crystal	space group	theory	volume [Å³ per atom]
In2CrN3	C2/m	PET-OMat-S (machine-learned potential)	11.9